First-principles data

formula, system, theory, remark, result
amorphous InGaZnO4 of low density (5.24 g/cm³), "In atom (bonded to 5 O; 3.43 Å from the defect) at an O vacancy (charge 0; the missing O was bonded to 2 In and 1 Ga; nearest metals In at 1.7 Å, In at 1.8 Å, Ga at 2.2 Å, Ga at 2.9 Å and In at 3.4 Å)", HSE06 on r²SCAN geometries, "such values missed their lab check, which had only other elements; a learned potential made the glass", quadrupole coupling C_Q of ¹¹⁵In -399 MHz
amorphous In2O3, "In atom (neighbours O at 2.09, 2.13, 2.21, 2.22 and 2.40 Å; H at 2.00 Å; nearest metal In at 3.35 Å; 2.0 Å from the defect) at interstitial H (charge -1; as H on metal; nearest metals In at 2.0 Å, In at 2.0 Å, In at 2.6 Å, In at 2.8 Å and In at 3.4 Å)", DFT-r2SCAN, "such values missed their lab check, which had only other elements; a learned potential made the glass; usually not the lowest form at this charge", quadrupole coupling C_Q of ¹¹⁵In 241 MHz; field-gradient asymmetry η 0.43
amorphous oxide with a metal composition of In:Ga:Zn = 2:1:1, "In atom (bonded to 6 O; 2.46 Å from the defect) at an O vacancy (charge +2; the missing O was bonded to 3 In; nearest metals In at 2.2 Å, In at 2.5 Å, Ga at 2.7 Å, Zn at 2.7 Å and Zn at 2.8 Å)", HSE06 on r²SCAN geometries, "such values missed their lab check, which had only other elements; a learned potential made the glass; includes a lasting rearrangement of the glass", quadrupole coupling C_Q of ¹¹⁵In 224 MHz
amorphous oxide with a metal composition of In:Ga:Zn = 10:1:1, "In atom (bonded to 5 O; to 6 O without the defect; 2.33 Å from the defect) at an O vacancy holding one H (charge +1; as H on metal; the missing O was bonded to 4 In; nearest metals In at 2.1 Å, In at 2.2 Å, In at 2.3 Å, In at 2.6 Å and In at 3.5 Å)", HSE06 on r²SCAN geometries, "such values missed their lab check, which had only other elements; a learned potential made the glass", quadrupole coupling C_Q of ¹¹⁵In -202 MHz
a-In-Zn-O (cation ratio In:Zn = 5:1), "In atom (bonded to 6 O; 3.99 Å from the defect) at an O vacancy (charge 0; the missing O was bonded to 4 In; nearest metals In at 2.0 Å, In at 2.1 Å, In at 2.3 Å, In at 2.4 Å and In at 3.5 Å)", HSE06 on r²SCAN geometries, "such values missed their lab check, which had only other elements; a learned potential made the glass; it may ionize in a larger cell", quadrupole coupling C_Q of ¹¹⁵In -149 MHz
amorphous oxide with a metal composition of In:Ga:Zn = 3:1:2, "In atom (bonded to 5 O; 2.81 Å from the defect) at interstitial H (charge -1; as H on metal; nearest metals In at 1.8 Å, Zn at 1.8 Å, In at 2.8 Å, Zn at 2.8 Å and Zn at 3.0 Å)", DFT-r2SCAN, "such values missed their lab check, which had only other elements; a learned potential made the glass; usually not the lowest form at this charge; includes a lasting rearrangement of the glass", quadrupole coupling C_Q of ¹¹⁵In -272 MHz; field-gradient asymmetry η 0.89
a-In-Zn-O (cation ratio In:Zn = 1:1), "In atom (bonded to 4 O and 1 H; to 5 O without the defect; 2.16 Å from the defect) at an O vacancy holding two H (charge +2; as one H on metal and a hydroxyl; the missing O was bonded to 4 In; nearest metals In at 1.9 Å, In at 2.2 Å, In at 2.3 Å, In at 2.3 Å and Zn at 3.5 Å)", LAK on r²SCAN geometries, "such values missed their lab check, which had only other elements; a learned potential made the glass", quadrupole coupling C_Q of ¹¹⁵In -233 MHz